Relaxed structures from a DFT study of Cl on O's site next to Nb on Zr's site in ZrO2 (P21/c)

They can include metastable forms and reference structures, such as a clean host or a free molecule. Learned potentials proposed many of the starting structures, and made any amorphous part.

A periodic cell (ClNbO95Zr47, charge +1, net moment 1 μB), relaxed in HSE06:
144
Lattice="-4.2653 -10.3944 -5.2491 4.2653 -10.3944 5.2491 -11.1837 5.1972 5.2491" pbc="T T T"
Zr -3.348 -10.166 -3.73
O -4.939 -9.088 -2.772
O -4.48 -11.758 -2.505
O -4.511 -6.574 -2.527
O -7.76 -9.529 -1.86
O -2.625 -14.719 -1.819
O -2.628 -9.534 -1.823
O -2.801 -4.505 -1.74
Zr -6.041 -10.612 -1.543
Zr -6.09 -5.48 -1.537
Zr -3.802 -13.221 -1.077
Zr -8.971 -8.034 -1.105
Zr -3.811 -8.027 -1.103
O -2.081 -17.325 -0.824
O -7.232 -12.101 -0.823
O -2.09 -12.114 -0.797
O -2.065 -6.981 -0.815
O -12.415 -6.889 -0.792
O -7.256 -6.949 -0.799
O -0.173 -19.454 -0.143
O -5.381 -14.347 -0.12
O -0.235 -14.319 -0.102
O -10.542 -9.121 -0.118
O -5.383 -9.147 -0.131
O -0.223 -9.138 -0.114
O -5.531 -3.994 -0.073
O -0.239 -3.957 -0.082
O -10.543 -3.931 -0.114
O -4.913 -11.664 0.117
O -10.074 -6.462 0.121
O -4.919 -6.484 0.107
O -3.139 -3.441 0.696
O -3.066 -13.882 0.811
O -8.204 -8.693 0.795
O -3.062 -8.681 0.806
O -13.335 -3.46 0.813
O -8.248 -3.463 0.827
Zr -1.343 -17.972 1.085
Zr -6.483 -12.764 1.092
Zr -1.348 -12.775 1.089
Zr -11.644 -7.576 1.1
Zr -6.495 -7.583 1.1
Zr -1.335 -7.6 1.1
Zr -11.613 -2.37 1.118
Zr -6.533 -2.378 1.126
Zr -1.309 -2.44 1.173
Zr -4.271 -15.381 1.529
Zr 0.896 -15.38 1.544
Zr -9.397 -10.171 1.537
Zr -4.248 -10.18 1.525
Zr 0.939 -10.169 1.497
Zr -9.407 -4.987 1.535
Zr -4.262 -5.002 1.529
Zr 0.909 -4.996 1.524
Zr -4.249 0.192 1.507
O -2.523 -0.922 1.742
O -2.564 -16.502 1.815
O -7.688 -11.287 1.835
O -2.529 -11.27 1.818
O -12.836 -6.078 1.827
O -7.68 -6.073 1.816
O -2.526 -6.069 1.798
O -7.702 -0.864 1.83
O -5.834 -14.251 2.503
O -0.763 -14.279 2.523
O -5.821 -9.056 2.506
O -0.639 -9.087 2.515
O -10.972 -9.048 2.515
O -10.973 -3.857 2.516
O -5.822 -3.86 2.517
O -0.684 -3.872 2.516
O -5.82 1.326 2.499
O -5.369 -16.938 2.747
O -10.502 -11.701 2.74
O -5.355 -11.726 2.744
O -5.352 -6.527 2.73
O -0.213 -6.545 2.744
O -5.367 -1.33 2.73
O -0.241 -11.839 2.762
O -10.514 -6.532 2.752
O -10.527 -1.322 2.754
O -8.645 -14.688 3.412
O -3.529 -14.738 3.434
O 1.683 -9.568 3.443
O -8.652 -9.519 3.445
O -3.495 -9.517 3.427
O -3.476 -4.292 3.379
O -8.652 0.915 3.429
O -8.659 -4.324 3.451
Zr -6.935 -15.806 3.728
Zr -12.075 -10.598 3.727
Zr -6.909 -10.59 3.723
Zr -1.79 -10.637 3.717
Zr -12.081 -5.416 3.727
Zr -6.936 -5.411 3.725
Zr -1.783 -5.433 3.722
Zr -12.133 -0.226 3.739
Zr -6.935 -0.197 3.711
Cl 2.348 -12.469 3.906
Zr -4.691 -8.013 4.149
Zr -9.853 -2.802 4.149
Zr -4.688 -2.81 4.131
Nb 0.172 -13.372 4.16
Zr -4.703 -13.217 4.152
Zr -9.769 -13.136 4.156
Zr -9.837 -8.009 4.163
Zr 0.461 -8.03 4.154
Zr -9.855 2.395 4.155
O -2.982 -12.128 4.449
O -8.098 -6.956 4.416
O -2.976 -6.913 4.441
O -8.126 -1.701 4.43
O -8.092 -12.082 4.47
O -1.107 -9.17 5.132
O -6.269 -9.113 5.14
O -6.256 -3.919 5.12
O -0.66 -11.727 5.349
O -5.78 -6.45 5.345
O -10.946 -11.634 5.366
O -5.791 -11.641 5.375
O -10.943 -6.452 5.378
O -0.648 -6.489 5.363
O -10.965 -1.265 5.368
O -5.794 -1.244 5.351
O -11.039 3.974 5.366
O -3.941 -8.675 6.045
O 1.219 -8.703 6.03
O -3.916 -3.482 6.011
O -9.117 -8.622 6.119
O -9.124 -3.398 6.073
O -9.116 1.739 6.054
Zr -2.22 -7.59 6.346
Zr -7.371 -7.544 6.344
Zr -7.37 -2.335 6.306
Zr -5.085 -4.977 6.733
Zr -5.153 -10.153 6.786
O -8.421 -5.867 6.887
O -8.562 -11.246 7.066
O -3.396 -6.073 7.059
O -8.543 -0.845 7.056
O -6.646 -3.788 7.721
O -6.716 -9.036 7.771
O -6.192 -6.483 7.976
Zr -7.643 -5.163 8.858

A periodic cell (ClNbO95Zr47, net moment 2 μB), relaxed in HSE06:
144
Lattice="-4.2653 -10.3944 -5.2491 4.2653 -10.3944 5.2491 -11.1837 5.1972 5.2491" pbc="T T T"
Zr -3.371 -10.178 -3.728
O -4.955 -9.058 -2.734
O -4.481 -11.714 -2.508
O -4.483 -6.554 -2.516
O -2.628 -14.72 -1.804
O -7.798 -9.553 -1.789
O -2.616 -9.511 -1.835
O -2.655 -4.406 -1.804
Zr -6.054 -10.604 -1.534
Zr -6.035 -5.405 -1.536
Zr -3.818 -13.194 -1.107
Zr -8.957 -8.012 -1.098
Zr -3.81 -8.019 -1.1
O -2.122 -17.364 -0.827
O -7.236 -12.118 -0.826
O -2.087 -12.113 -0.804
O -12.359 -6.936 -0.81
O -7.231 -6.92 -0.822
O -2.077 -6.945 -0.8
O -0.203 -19.536 -0.081
O -5.388 -14.298 -0.122
O -0.236 -14.329 -0.124
O -0.227 -9.161 -0.121
O -10.524 -9.14 -0.109
O -5.38 -9.13 -0.118
O -0.201 -3.983 -0.101
O -10.519 -3.934 -0.114
O -5.375 -3.929 -0.127
O -4.92 -11.645 0.116
O -10.052 -6.459 0.128
O -4.916 -6.458 0.104
O -3.082 -13.835 0.814
O -8.208 -8.671 0.809
O -3.054 -8.681 0.802
O -13.325 -3.507 0.793
O -8.201 -3.474 0.804
O -3.077 -3.454 0.822
Zr -1.362 -17.985 1.117
Zr -6.491 -12.767 1.09
Zr -1.348 -12.792 1.097
Zr -11.628 -7.583 1.095
Zr -6.49 -7.578 1.089
Zr -1.353 -7.572 1.106
Zr -11.64 -2.389 1.097
Zr -6.481 -2.366 1.087
Zr -1.341 -2.371 1.069
Zr 0.896 -15.394 1.52
Zr -9.401 -10.179 1.525
Zr -4.25 -10.175 1.531
Zr 0.882 -10.247 1.453
Zr -9.394 -4.975 1.53
Zr -4.279 -4.971 1.504
Zr 0.901 -4.97 1.531
Zr -4.255 0.255 1.526
Zr -4.246 -15.333 1.562
O -2.496 -16.386 1.793
O -7.683 -11.274 1.819
O -2.516 -11.258 1.822
O -12.823 -6.086 1.819
O -7.68 -6.076 1.823
O -2.553 -6.06 1.807
O -7.69 -0.889 1.832
O -2.518 -0.822 1.761
O -0.661 -14.263 2.499
O -5.814 -14.231 2.516
O -10.974 -9.078 2.513
O -5.816 -9.051 2.505
O -0.593 -9.02 2.511
O -10.968 -3.869 2.509
O -5.842 -3.85 2.501
O -0.681 -3.835 2.503
O -5.851 1.34 2.527
O -0.213 -11.759 2.704
O -10.516 -11.745 2.744
O -5.356 -11.716 2.746
O -10.504 -6.548 2.743
O -5.357 -6.528 2.723
O -5.36 -1.321 2.735
O -5.352 -16.919 2.755
O -0.265 -6.462 2.763
O -10.507 -1.354 2.758
O -8.621 -14.7 3.408
O -3.494 -14.694 3.441
O -8.645 -9.514 3.422
O -3.481 -9.497 3.423
O -3.541 -4.3 3.411
O -8.65 0.855 3.429
O -8.658 -4.323 3.451
Zr -6.928 -15.808 3.731
Zr -12.084 -10.623 3.721
Zr -6.936 -10.621 3.725
Zr -1.769 -10.602 3.718
Zr -12.089 -5.423 3.696
Zr -6.929 -5.415 3.72
Zr -1.852 -5.343 3.713
Zr -12.081 -0.234 3.728
Zr -6.935 -0.226 3.73
Cl 1.46 -9.888 3.985
Zr 0.515 -13.222 4.141
Zr -9.837 -8.031 4.146
Zr -4.693 -8.005 4.141
Zr -9.851 -13.248 4.161
Zr -4.693 -13.197 4.163
Zr -9.848 -2.821 4.169
Zr -4.713 -2.793 4.151
Zr -9.831 2.351 4.155
Zr 0.291 -7.771 4.257
O 2.337 -12.341 4.37
O -2.978 -12.084 4.447
O -2.973 -6.906 4.441
O -8.132 -12.107 4.453
O -8.132 -6.914 4.456
O -8.133 -1.734 4.477
O -6.266 -9.133 5.126
O -1.172 -9.084 5.148
O -6.271 -3.928 5.132
O -5.797 -6.452 5.324
O -10.983 -11.66 5.357
O -5.802 -11.659 5.373
O -0.654 -11.638 5.355
O -10.941 -6.472 5.352
O -0.71 -6.388 5.394
O -10.95 -1.294 5.394
O -5.805 -1.268 5.37
O -10.842 3.877 5.396
O -3.931 -3.474 6.027
O -9.097 -8.68 6.063
O -3.968 -8.663 6.064
O -9.109 -3.505 6.136
O -9.058 1.686 6.055
O 1.058 -8.458 6.243
Zr -7.36 -7.589 6.337
Zr -2.267 -7.58 6.383
Zr -7.374 -2.396 6.37
Zr -5.143 -10.185 6.783
Zr -5.123 -4.977 6.76
O -8.568 -11.294 7.071
O -8.504 -6.054 7.1
O -3.384 -6.04 7.057
O -8.578 -0.897 7.089
O -6.728 -9.092 7.76
O -6.686 -3.881 7.764
O -6.054 -6.62 7.896
Nb -7.548 -5.56 8.951

A periodic cell (ClNbO95Zr47, charge -1, net moment 1 μB), relaxed in HSE06:
144
Lattice="-4.2653 -10.3944 -5.2491 4.2653 -10.3944 5.2491 -11.1837 5.1972 5.2491" pbc="T T T"
Zr -3.376 -10.174 -3.728
O -4.958 -9.06 -2.726
O -4.489 -11.713 -2.488
O -4.48 -6.561 -2.518
O -2.625 -14.714 -1.807
O -7.798 -9.548 -1.788
O -2.613 -9.51 -1.83
O -2.664 -4.42 -1.8
Zr -6.055 -10.603 -1.528
Zr -6.031 -5.408 -1.538
Zr -3.818 -13.194 -1.104
Zr -8.961 -8.011 -1.098
Zr -3.803 -8.019 -1.098
O -2.12 -17.352 -0.821
O -7.234 -12.117 -0.831
O -2.086 -12.111 -0.797
O -2.072 -6.951 -0.795
O -12.375 -6.899 -0.802
O -7.228 -6.922 -0.822
O -0.181 -19.536 -0.07
O -5.383 -14.303 -0.121
O -0.238 -14.327 -0.127
O -0.222 -9.163 -0.116
O -10.527 -9.136 -0.113
O -5.375 -9.131 -0.114
O -0.235 -3.985 -0.094
O -10.514 -3.936 -0.117
O -5.385 -3.938 -0.12
O -4.92 -11.647 0.124
O -10.05 -6.462 0.126
O -4.91 -6.463 0.098
O -3.076 -13.839 0.815
O -8.206 -8.673 0.807
O -3.047 -8.684 0.808
O -13.305 -3.519 0.789
O -8.201 -3.476 0.808
O -3.095 -3.455 0.846
Zr -1.352 -17.992 1.111
Zr -6.498 -12.773 1.089
Zr -1.341 -12.795 1.1
Zr -11.648 -7.581 1.081
Zr -6.488 -7.58 1.084
Zr -1.343 -7.574 1.107
Zr -11.636 -2.388 1.097
Zr -6.48 -2.368 1.093
Zr -1.353 -2.37 1.076
Zr 0.901 -15.394 1.521
Zr 0.903 -10.253 1.46
Zr -9.404 -10.178 1.524
Zr -4.246 -10.179 1.535
Zr -9.397 -4.98 1.527
Zr -4.28 -4.977 1.507
Zr 0.906 -4.959 1.521
Zr -4.258 0.253 1.53
Zr -4.243 -15.338 1.562
O -2.494 -16.395 1.794
O -7.679 -11.27 1.818
O -2.511 -11.263 1.825
O -12.826 -6.089 1.831
O -7.68 -6.079 1.817
O -2.546 -6.061 1.803
O -7.692 -0.891 1.829
O -2.523 -0.819 1.774
O -0.664 -14.267 2.496
O -5.799 -14.222 2.516
O -10.975 -9.076 2.509
O -5.81 -9.051 2.503
O -0.575 -9.03 2.516
O -10.968 -3.875 2.51
O -5.842 -3.853 2.505
O -0.681 -3.838 2.51
O -5.852 1.347 2.524
O -0.203 -11.759 2.709
O -10.509 -11.734 2.746
O -10.505 -6.548 2.741
O -5.354 -6.532 2.703
O -5.368 -1.318 2.739
O -5.336 -16.918 2.757
O -5.352 -11.711 2.753
O -0.26 -6.474 2.762
O -10.507 -1.364 2.759
O -8.614 -14.685 3.399
O -3.489 -14.696 3.442
O -8.641 -9.512 3.417
O -3.472 -9.503 3.421
O -8.659 -4.326 3.447
O -3.542 -4.312 3.418
O -8.669 0.861 3.418
Zr -6.931 -15.807 3.721
Zr -12.083 -10.622 3.718
Zr -6.934 -10.625 3.727
Zr -1.759 -10.607 3.72
Zr -12.085 -5.426 3.698
Zr -6.927 -5.421 3.714
Zr -1.842 -5.347 3.712
Zr -12.078 -0.229 3.728
Zr -6.964 -0.212 3.727
Cl 1.547 -9.877 3.956
Zr -9.834 -8.033 4.143
Zr -4.687 -8.003 4.133
Zr -9.904 2.417 4.14
Zr -9.856 -13.254 4.165
Zr -4.69 -13.196 4.165
Zr 0.518 -13.223 4.156
Zr -9.846 -2.825 4.168
Zr -4.713 -2.795 4.156
Zr 0.305 -7.793 4.252
O 2.294 -12.348 4.402
O -2.971 -12.09 4.447
O -8.138 -6.916 4.448
O -2.959 -6.916 4.425
O -8.131 -12.101 4.456
O -8.136 -1.734 4.476
O -6.254 -9.137 5.118
O -1.16 -9.091 5.144
O -6.28 -3.928 5.13
O -5.796 -6.452 5.273
O -10.979 -11.658 5.357
O -5.799 -11.66 5.375
O -0.659 -11.638 5.363
O -10.934 -6.475 5.355
O -0.695 -6.395 5.388
O -10.944 -1.295 5.394
O -5.807 -1.265 5.373
O -10.838 3.867 5.451
O -3.956 -8.658 6.05
O -3.927 -3.461 6.016
O -9.092 -8.694 6.053
O -9.096 -3.517 6.13
O -9.064 1.683 6.05
O 1.069 -8.472 6.232
Zr -7.337 -7.603 6.332
Zr -2.266 -7.566 6.379
Zr -7.364 -2.395 6.374
Zr -5.139 -10.169 6.791
Zr -5.152 -4.977 6.773
O -3.336 -5.998 7.029
O -8.576 -11.308 7.075
O -8.486 -6.092 7.094
O -8.577 -0.9 7.091
O -6.757 -9.127 7.741
O -5.894 -6.647 7.779
O -6.703 -3.857 7.776
Nb -7.477 -5.651 8.899

A periodic cell (ClNbO95Zr47, charge +1, net moment 1 μB), relaxed in DD-r2SCAN (20.6% exact exchange):
144
Lattice="-4.2734 -10.3983 -5.2344 4.2734 -10.3983 5.2344 -11.1317 5.1992 5.2344" pbc="T T T"
Zr -3.36 -10.178 -3.716
O -4.947 -9.089 -2.756
O -4.473 -11.764 -2.504
O -4.506 -6.58 -2.524
O -2.647 -14.753 -1.79
O -7.764 -9.556 -1.833
O -2.651 -9.567 -1.793
O -2.819 -4.531 -1.712
Zr -6.032 -10.612 -1.536
Zr -6.083 -5.479 -1.53
Zr -3.8 -13.222 -1.074
Zr -8.955 -8.034 -1.099
Zr -3.809 -8.026 -1.098
O -2.062 -17.361 -0.845
O -7.202 -12.13 -0.838
O -2.072 -12.147 -0.816
O -7.225 -6.978 -0.816
O -2.047 -7.012 -0.834
O -12.368 -6.92 -0.808
O -0.184 -19.468 -0.132
O -5.378 -14.356 -0.112
O -0.244 -14.33 -0.093
O -5.38 -9.154 -0.121
O -10.523 -9.13 -0.108
O -0.233 -9.148 -0.103
O -5.52 -4 -0.067
O -0.247 -3.964 -0.076
O -10.524 -3.937 -0.104
O -4.896 -11.667 0.111
O -10.041 -6.465 0.116
O -4.902 -6.486 0.103
O -3.136 -3.425 0.705
O -3.078 -13.862 0.831
O -8.199 -8.674 0.815
O -3.072 -8.66 0.828
O -13.317 -3.439 0.836
O -8.242 -3.442 0.848
Zr -1.337 -17.986 1.084
Zr -6.462 -12.776 1.092
Zr -1.344 -12.786 1.088
Zr -11.61 -7.586 1.101
Zr -6.475 -7.593 1.1
Zr -1.329 -7.611 1.1
Zr -11.579 -2.378 1.119
Zr -6.515 -2.386 1.128
Zr -1.305 -2.446 1.168
Zr -4.258 -15.393 1.526
Zr 0.893 -15.392 1.545
Zr -9.37 -10.182 1.535
Zr -4.235 -10.19 1.522
Zr 0.938 -10.184 1.497
Zr -9.379 -4.996 1.533
Zr -4.248 -5.011 1.525
Zr 0.907 -5.005 1.521
Zr -4.237 0.186 1.504
O -2.499 -0.903 1.719
O -2.536 -16.483 1.79
O -7.646 -11.269 1.812
O -2.501 -11.249 1.792
O -12.778 -6.056 1.802
O -7.639 -6.054 1.795
O -2.497 -6.048 1.772
O -7.657 -0.843 1.807
O -5.819 -14.255 2.505
O -0.761 -14.28 2.524
O -10.942 -9.051 2.518
O -5.805 -9.058 2.508
O -0.638 -9.088 2.517
O -10.943 -3.86 2.519
O -5.806 -3.862 2.517
O -0.682 -3.87 2.517
O -5.805 1.327 2.501
O -5.34 -16.949 2.735
O -10.46 -11.71 2.73
O -5.326 -11.734 2.732
O -0.199 -6.55 2.731
O -10.471 -6.539 2.74
O -5.323 -6.533 2.719
O -10.483 -1.328 2.743
O -5.338 -1.335 2.72
O -0.228 -11.841 2.75
O -3.528 -14.769 3.447
O -8.629 -14.721 3.428
O -3.495 -9.546 3.44
O -3.471 -4.316 3.388
O -8.634 0.886 3.445
O 1.669 -9.606 3.459
O -8.636 -9.549 3.459
O -8.644 -4.354 3.467
Zr -6.903 -15.808 3.72
Zr -12.029 -10.599 3.719
Zr -6.879 -10.591 3.716
Zr -1.774 -10.634 3.709
Zr -12.035 -5.414 3.719
Zr -6.907 -5.411 3.721
Zr -1.766 -5.431 3.713
Zr -12.087 -0.224 3.73
Zr -6.903 -0.196 3.706
Cl 2.371 -12.501 3.855
Zr -4.679 -13.218 4.143
Zr -9.732 -13.14 4.147
Zr -4.668 -8.012 4.14
Zr 0.472 -8.03 4.142
Zr -9.814 -2.802 4.142
Zr -4.664 -2.807 4.123
Zr -9.814 2.398 4.145
Nb 0.183 -13.368 4.152
Zr -9.798 -8.01 4.154
O -2.941 -12.161 4.418
O -8.036 -12.117 4.438
O -8.045 -6.985 4.387
O -2.937 -6.941 4.409
O -8.071 -1.733 4.399
O -1.096 -9.174 5.126
O -6.242 -9.12 5.134
O -6.229 -3.925 5.115
O -0.637 -11.727 5.332
O -10.891 -11.639 5.348
O -5.74 -6.454 5.328
O -0.621 -6.49 5.343
O -10.91 -1.265 5.349
O -5.754 -1.246 5.334
O -10.987 3.974 5.344
O -5.75 -11.645 5.356
O -10.889 -6.456 5.359
O 1.218 -8.684 6.035
O -3.903 -3.462 6.018
O -3.927 -8.656 6.051
O -9.087 -8.607 6.122
O -9.099 -3.377 6.085
O -9.091 1.766 6.063
Zr -7.331 -7.555 6.332
Zr -2.192 -7.6 6.33
Zr -7.329 -2.345 6.293
Zr -5.051 -4.986 6.717
Zr -5.117 -10.165 6.769
O -8.356 -5.846 6.844
O -8.498 -11.228 7.03
O -3.345 -6.053 7.021
O -8.476 -0.818 7.014
O -6.607 -3.788 7.711
O -6.673 -9.045 7.756
O -6.144 -6.491 7.951
Zr -7.596 -5.168 8.843

A periodic cell (ClNbO95Zr47, net moment 2 μB), relaxed in DD-r2SCAN (20.6% exact exchange):
144
Lattice="-4.2734 -10.3983 -5.2344 4.2734 -10.3983 5.2344 -11.1317 5.1992 5.2344" pbc="T T T"
Zr -3.374 -10.188 -3.717
O -4.956 -9.063 -2.719
O -4.47 -11.724 -2.507
O -4.472 -6.562 -2.516
O -2.645 -14.754 -1.774
O -7.797 -9.584 -1.766
O -2.632 -9.543 -1.806
O -2.672 -4.434 -1.774
Zr -6.04 -10.606 -1.529
Zr -6.021 -5.405 -1.533
Zr -3.811 -13.196 -1.103
Zr -8.933 -8.013 -1.099
Zr -3.802 -8.019 -1.097
O -2.101 -17.402 -0.846
O -7.198 -12.151 -0.844
O -2.064 -12.146 -0.824
O -12.307 -6.965 -0.829
O -7.194 -6.95 -0.843
O -2.054 -6.975 -0.819
O -0.205 -19.544 -0.074
O -5.378 -14.308 -0.115
O -0.24 -14.338 -0.117
O -0.232 -9.166 -0.112
O -10.498 -9.148 -0.104
O -5.37 -9.138 -0.111
O -0.204 -3.988 -0.093
O -10.497 -3.939 -0.107
O -5.365 -3.936 -0.122
O -4.897 -11.649 0.109
O -10.014 -6.461 0.12
O -4.893 -6.461 0.098
O -3.089 -13.814 0.836
O -8.197 -8.652 0.825
O -3.059 -8.659 0.822
O -13.301 -3.481 0.815
O -8.19 -3.456 0.82
O -3.081 -3.432 0.841
Zr -1.354 -18.002 1.114
Zr -6.465 -12.779 1.088
Zr -1.338 -12.804 1.095
Zr -11.586 -7.592 1.092
Zr -6.465 -7.588 1.086
Zr -1.34 -7.583 1.102
Zr -11.599 -2.395 1.096
Zr -6.456 -2.375 1.084
Zr -1.328 -2.38 1.066
Zr 0.899 -15.407 1.516
Zr 0.887 -10.256 1.451
Zr -9.368 -10.189 1.521
Zr -4.231 -10.186 1.526
Zr -9.361 -4.985 1.526
Zr -4.259 -4.98 1.499
Zr 0.905 -4.98 1.528
Zr -4.234 0.246 1.519
Zr -4.227 -15.348 1.556
O -2.486 -0.805 1.74
O -2.461 -16.369 1.762
O -7.634 -11.255 1.793
O -2.48 -11.235 1.793
O -12.759 -6.064 1.792
O -7.632 -6.057 1.798
O -2.518 -6.039 1.78
O -7.642 -0.868 1.806
O -0.654 -14.267 2.499
O -5.794 -14.238 2.516
O -10.939 -9.08 2.513
O -5.795 -9.055 2.505
O -0.584 -9.025 2.512
O -10.931 -3.87 2.51
O -5.82 -3.851 2.499
O -0.674 -3.838 2.503
O -5.829 1.34 2.525
O -5.318 -16.929 2.74
O -0.195 -11.769 2.692
O -10.466 -11.75 2.731
O -5.321 -11.725 2.732
O -10.454 -6.554 2.729
O -5.323 -6.535 2.71
O -0.244 -6.471 2.747
O -10.458 -1.357 2.744
O -5.325 -1.325 2.721
O -8.599 -14.733 3.422
O -8.622 -9.542 3.433
O -3.475 -9.528 3.435
O -3.536 -4.333 3.425
O -8.627 0.829 3.44
O -3.487 -14.729 3.452
O -8.635 -4.35 3.461
Zr -6.891 -15.811 3.721
Zr -12.033 -10.624 3.713
Zr -6.897 -10.621 3.714
Zr -1.748 -10.604 3.708
Zr -12.037 -5.422 3.687
Zr -6.892 -5.414 3.71
Zr -1.827 -5.343 3.704
Zr -12.031 -0.23 3.72
Zr -6.896 -0.223 3.72
Cl 1.453 -9.914 4.011
Zr -9.805 -13.244 4.15
Zr 0.529 -13.225 4.13
Zr -9.792 -8.031 4.135
Zr -4.662 -8.005 4.13
Zr -4.681 -2.791 4.138
Zr -9.783 2.353 4.143
Zr -4.664 -13.201 4.15
Zr 0.312 -7.776 4.24
Zr -9.803 -2.819 4.157
O 2.362 -12.369 4.342
O -8.072 -12.135 4.421
O -2.934 -12.117 4.411
O -8.073 -6.941 4.425
O -2.927 -6.936 4.407
O -8.074 -1.759 4.445
O -6.234 -9.14 5.119
O -1.152 -9.092 5.139
O -6.237 -3.933 5.122
O -10.923 -11.664 5.337
O -0.628 -11.647 5.335
O -10.881 -6.472 5.33
O -5.753 -6.453 5.306
O -5.759 -1.269 5.35
O -5.755 -11.662 5.351
O -0.681 -6.389 5.371
O -10.889 -1.294 5.373
O -10.785 3.88 5.376
O -3.912 -3.452 6.033
O -9.063 -8.662 6.068
O -3.949 -8.644 6.068
O -9.072 -3.487 6.139
O -9.024 1.709 6.061
O 1.063 -8.439 6.252
Zr -7.313 -7.598 6.322
Zr -2.233 -7.589 6.366
Zr -7.325 -2.403 6.353
Zr -5.081 -4.984 6.741
Zr -5.101 -10.196 6.763
O -8.497 -11.273 7.032
O -3.329 -6.02 7.016
O -8.445 -6.039 7.063
O -8.507 -0.876 7.051
O -6.683 -9.095 7.746
O -6.635 -3.876 7.744
O -6.005 -6.628 7.872
Nb -7.493 -5.555 8.925

A periodic cell (ClNbO95Zr47, charge -1, net moment 1 μB), relaxed in DD-r2SCAN (20.6% exact exchange):
144
Lattice="-4.2734 -10.3983 -5.2344 4.2734 -10.3983 5.2344 -11.1317 5.1992 5.2344" pbc="T T T"
Zr -3.381 -10.183 -3.716
O -4.96 -9.063 -2.711
O -4.481 -11.722 -2.484
O -4.471 -6.568 -2.518
O -2.643 -14.747 -1.777
O -7.801 -9.578 -1.763
O -2.63 -9.54 -1.8
O -2.682 -4.445 -1.77
Zr -6.043 -10.604 -1.521
Zr -6.019 -5.407 -1.535
Zr -3.812 -13.195 -1.099
Zr -8.939 -8.011 -1.098
Zr -3.798 -8.018 -1.094
O -2.101 -17.388 -0.839
O -7.198 -12.15 -0.849
O -2.065 -12.142 -0.815
O -7.193 -6.951 -0.842
O -2.05 -6.98 -0.812
O -12.327 -6.924 -0.817
O -0.185 -19.545 -0.064
O -5.374 -14.311 -0.113
O -0.244 -14.336 -0.118
O -0.229 -9.168 -0.106
O -10.504 -9.142 -0.107
O -5.366 -9.138 -0.106
O -0.241 -3.988 -0.085
O -10.493 -3.941 -0.109
O -5.378 -3.944 -0.114
O -4.899 -11.65 0.119
O -10.014 -6.463 0.119
O -4.889 -6.465 0.092
O -3.083 -13.818 0.838
O -8.196 -8.653 0.824
O -3.054 -8.661 0.829
O -13.282 -3.494 0.81
O -8.192 -3.456 0.825
O -3.103 -3.433 0.869
Zr -1.344 -18.008 1.108
Zr -6.473 -12.783 1.088
Zr -1.332 -12.805 1.099
Zr -11.609 -7.589 1.079
Zr -6.464 -7.59 1.082
Zr -1.332 -7.584 1.105
Zr -11.597 -2.394 1.096
Zr -6.457 -2.376 1.091
Zr -1.345 -2.376 1.078
Zr 0.903 -15.405 1.518
Zr 0.908 -10.262 1.459
Zr -9.373 -10.187 1.52
Zr -4.228 -10.189 1.53
Zr -9.367 -4.989 1.523
Zr -4.261 -4.986 1.503
Zr 0.907 -4.968 1.518
Zr -4.24 0.246 1.524
Zr -4.225 -15.351 1.556
O -2.462 -16.377 1.765
O -7.632 -11.25 1.792
O -2.477 -11.24 1.797
O -12.765 -6.068 1.809
O -7.634 -6.058 1.791
O -2.513 -6.04 1.777
O -7.646 -0.868 1.804
O -2.494 -0.799 1.754
O -0.659 -14.271 2.496
O -5.78 -14.227 2.516
O -10.941 -9.078 2.509
O -5.791 -9.054 2.503
O -0.569 -9.035 2.518
O -10.933 -3.874 2.511
O -5.822 -3.853 2.503
O -0.676 -3.84 2.511
O -5.832 1.348 2.522
O -5.305 -16.927 2.742
O -0.188 -11.768 2.699
O -10.461 -11.738 2.735
O -5.32 -11.72 2.739
O -10.456 -6.553 2.728
O -5.322 -6.539 2.691
O -0.241 -6.481 2.748
O -10.46 -1.365 2.745
O -5.335 -1.321 2.726
O -8.591 -14.713 3.409
O -8.619 -9.538 3.427
O -3.467 -9.534 3.433
O -3.539 -4.344 3.433
O -8.647 0.839 3.428
O -3.484 -14.731 3.454
O -8.637 -4.351 3.458
Zr -6.896 -15.81 3.711
Zr -12.034 -10.622 3.711
Zr -6.898 -10.624 3.716
Zr -1.74 -10.607 3.711
Zr -12.035 -5.423 3.691
Zr -6.891 -5.417 3.704
Zr -1.82 -5.346 3.704
Zr -12.03 -0.225 3.721
Zr -6.927 -0.208 3.717
Cl 1.538 -9.903 3.981
Zr 0.528 -13.225 4.147
Zr -9.792 -8.032 4.132
Zr -4.658 -8.002 4.121
Zr -4.683 -2.792 4.142
Zr -9.859 2.419 4.129
Zr -9.812 -13.251 4.153
Zr -4.662 -13.199 4.153
Zr 0.324 -7.796 4.235
Zr -9.803 -2.822 4.156
O 2.311 -12.371 4.383
O -8.074 -12.127 4.425
O -2.93 -12.121 4.412
O -8.08 -6.942 4.417
O -2.915 -6.946 4.392
O -8.081 -1.757 4.445
O -6.223 -9.143 5.11
O -1.141 -9.098 5.136
O -6.248 -3.932 5.12
O -10.921 -11.661 5.337
O -0.634 -11.645 5.344
O -10.876 -6.475 5.335
O -5.752 -6.451 5.254
O -5.754 -11.663 5.354
O -0.668 -6.395 5.366
O -10.885 -1.294 5.374
O -5.764 -1.264 5.352
O -10.781 3.871 5.435
O -3.909 -3.438 6.02
O -9.058 -8.677 6.056
O -3.938 -8.64 6.052
O -9.061 -3.5 6.132
O -9.03 1.703 6.056
O 1.073 -8.453 6.241
Zr -7.291 -7.611 6.314
Zr -2.234 -7.574 6.362
Zr -7.318 -2.402 6.358
Zr -5.1 -10.18 6.772
Zr -5.109 -4.983 6.752
O -8.508 -11.288 7.038
O -3.284 -5.98 6.989
O -8.428 -6.079 7.06
O -8.51 -0.88 7.054
O -6.714 -9.127 7.725
O -5.843 -6.653 7.754
O -6.652 -3.853 7.757
Nb -7.423 -5.649 8.879
